When the removal of one surface atom as AlH3(g) on Al(110) slab, initially bare, with H surface coverage of 4.4 atoms per square nanometre (surface unit cell of 0.90 nm²) is calculated with r2SCAN+rVV10 (remark: not checked against measurements; a rebuilt layer, which a real surface needn't reach; an upper bound), the removal energy (at the easiest site found, with any ligands taken from the surface) is 1.77 eV.
When the etch step (*Si)GeH(OH)2 + HF(g) → *SiH + GeHF(OH)2(g) (HF breaking the last Ge-Si back bond) on H-terminated Si(111) with one H per top-layer Si atom (surface unit cell of 1.15 nm²) is calculated with HSE06-D3(BJ)//r2SCAN+rVV10 (remark: not checked against measurements), the adsorption energy before reaction (negative if bound) is -0.51 eV, the reaction energy (from the separated reactants to the separated products) is -0.02 eV, the reaction energy (from the separated reactants to the adsorbed products, before desorption) is -0.31 eV and the desorption energy of the gaseous product is 0.30 eV.
When a surface Hf atom (bonded to 6 O, and to O of the adsorbate; 1.8 Å below the adsorbate-free surface's top heavy atom) beside intact adsorbed acetic acid on surface-hydroxylated m-HfO2(-111) (2.3 OH_t and 2.3 OH_br per nm²) (adsorbed at an areal density of 0.76/nm²) is calculated with r2SCAN on r2SCAN+rVV10 geometries (remark: at best metastable, as a reacted form is lower), the Bader charge of Hf (ground state) is 2.69 e and the Bader charge of Hf (with the core hole, counting its charge) is 2.83 e.
We ran RPBE//r2SCAN+rVV10 on the reaction H2O(g) → O(surface) + H2(g) on initially bare diamond(100), with symmetric dimers (2×1), after adsorbing 1.0 O per nm² (1.01 nm² cell) (remark: r2SCAN+rVV10 missed its lab check on metals; r2SCAN+rVV10's magnetism here may be an artefact) and found that its mean reaction energy (from zero up to this coverage) is 0.46 eV.
We ran PBEsol ΔSCF on r2SCAN+rVV10 geometries on a Cl atom (bonded to C of the surface) of reacted Cl2 (split into CH3Cl (with CH3 from the slab, with no bond to the surface) and Cl (on Si)) on amorphous SiO2 with 4.1 Si-CH3 per nm² (coverage 0.69 per nm²) (remark: its lab check passed, but had no case like this; one small patch, and a learned potential made the glass; other products may be lower) and found that its core-level Cl 2p3/2 binding energy (from the vacuum level of the adsorbate-free surface, calibrated to one measured line) is 205.04 eV.
When the reaction N-H* + MoF6 → N-MoF5* + HF on AlN(0001), with NH2 on three in four of the top Al atoms and NH3 on the rest (1.00 nm² cell) is calculated with ωB97M-V//r2SCAN+rVV10 (remark: not checked against measurements; other bonds change too; the polar slab has an unscreened field), the reaction energy (from the separated reactants to the adsorbed products) is -1.73 eV, the reaction energy (from the separated reactants to the separated products) is -1.13 eV and the desorption energy of the gaseous product is 0.60 eV.
When Al3Sc(111)/α-quartz SiO2(0001) CSL heterointerface (O-terminated SiO2) with interstitial B (one solute atom per 0.87 nm², with SiO2 strained 1.7% and 1.7% to fit a 3:4 surface-cell match at 30° rotation) is calculated with r2SCAN (remark: not checked against measurements; an idealized interface, with no sites tried inside the SiO2; the partner has distorted; a lower structure may exist), the segregation energy from an interstitial site in bulk Al3Sc (negative if bound) (most stable site) is -1.91 eV.
We ran r2SCAN+rVV10 on the reaction Si-Si + HF → Si-F + H-Si of one molecule with one Si-Si bond in silicon-rich hydrogenated amorphous silicon nitride (SiN:H) with 13% H (modelled as Si52N56H16) (at one 2.34 Å bond picked as typical, with the attacked Si bonded to 3 N and 1 Si, and the leaving Si to 3 N and 1 Si at angles of 94°, 101° and 129° to the bond) (remark: barely checked against measurements; the glass is a bond-switching model; other bonds change too; probably about 0.2 eV too low, to judge by coupled cluster on molecules; the highest of 2 saddles) and found that its transition-state energy (relative to the free gas and the empty glass) is 1.67 eV and its activation barrier (from the molecule's lowest state beside the bond) is 2.03 eV.
When an O atom (bonded to 4 In; 3.13 Å from the defect) at interstitial H (charge -1; as H on metal; nearest metals In at 2.0 Å, In at 2.0 Å, In at 2.7 Å, In at 3.1 Å and In at 3.2 Å) in indium zinc oxide (amorphous, 5 In per 1 Zn) is calculated with HSE06 on r2SCAN geometries (remark: such values missed their lab check; a learned potential made the glass; usually not the lowest form at this charge; includes a lasting rearrangement of the glass), the quadrupole coupling C_Q of ¹⁷O is -1.74 MHz.
When Yb-doped polar orthorhombic Hf0.5Zr0.5O2 (Pca2₁) with Yb on 18.8% of cation sites and charge-compensating vacancies on 4.69% of O sites (at zero stress, single quasirandom Hf13Zr13Yb6O61 supercell without domain walls, tensor axes: 1 long axis, 3 along P (P = 0 in fluorite)) is calculated with HSE06 (remark: not checked against measurements; the polar phase is strongly distorted), the elastic constant C11 is 346 GPa, the elastic constant C22 is 390 GPa, the elastic constant C33 is 391 GPa, the elastic constant C23 is 132 GPa, the elastic constant C13 is 109 GPa and the elastic constant C12 is 129 GPa.
We ran HISS on interstitial H in amorphous In-Ga oxide (In:Ga = 1:2) (mean over sites) (remark: a learned potential made the glass; not checked against measurements; some of its traps are shallow in r2SCAN, and may ionise in a larger cell) and found that its energy as a hydroxyl beside two trapped electrons less that as a hydride (charge -1) is -0.21 eV.
We ran r2SCAN ΔSCF on r2SCAN+rVV10 geometries on a Cl atom (bonded to Si, and to Ir of the surface) of intact adsorbed SiMe3Cl on Ir(111) with one fcc-bound O atom per four top-layer Ir atoms (2×2 periodicity) (adsorbed at an areal density of 0.98/nm²) (remark: its lab check passed, but had no case like this; at best metastable, as a reacted form is lower) and found that its core-level Cl 2p3/2 binding energy (from the Fermi level, calibrated to one measured line) is 199.20 eV.
We ran PBEsol + Boltzmann transport with a constant mean free path on RbAg5Se3 (P4/nbm) (r2SCAN lattice parameters and atomic positions) (remark: not checked against measurements; its Fermi surface is small, so slight doping could change this greatly) and found that its transverse orbital magnetoresistance Δρ/ρ (averaged over three axes, with field times mean free path at 100 T nm) is 2.8 %, its transverse orbital magnetoresistance Δρ/ρ (averaged over three axes, with field times mean free path at 1000 T nm) is 99 %, its longitudinal orbital magnetoresistance Δρ/ρ (averaged over three axes, with field times mean free path at 100 T nm) is 1.1 % and its longitudinal orbital magnetoresistance Δρ/ρ (averaged over three axes, with field times mean free path at 1000 T nm) is 18 %.
We ran HSE06 on r2SCAN geometries on an O atom (bonded to 1 In, 1 Ga and 1 Zn; 2.75 Å from the defect) at interstitial H (charge -1; as H on metal; nearest metals Ga at 1.6 Å, In at 2.4 Å, Zn at 2.9 Å, Ga at 2.9 Å and Ga at 3.0 Å) in amorphous 1:3:6 indium-gallium-zinc oxide (remark: such values missed their lab check; a learned potential made the glass; usually not the lowest form at this charge) and found that its quadrupole coupling C_Q of ¹⁷O is 5.43 MHz.
We ran r2SCAN + a Boltzmann size-effect model on CrB-type YSi ((110) single crystal, transport along [001], fully diffuse surface scattering (p = 0)) (remark: not checked against measurements; its bulk resistivity comes from a calculation that missed its lab check) and found that its square-wire resistivity at 295 K (5 nm wide) is 20.3 μΩ cm, its square-wire resistivity at 295 K (10 nm wide) is 16.1 μΩ cm and its square-wire resistivity at 295 K (20 nm wide) is 13.8 μΩ cm.
We ran r2SCAN+rVV10 on polar orthorhombic ZrO2 with Sn substituting for 3.12% of the cations (fully relaxed Zr31SnO64 supercell, one special quasi-random structure) and found that its mean Bader charge of Sn is 2.60 e, its mean Bader charge of Zr is 2.69 e and its mean Bader charge of O is -1.34 e.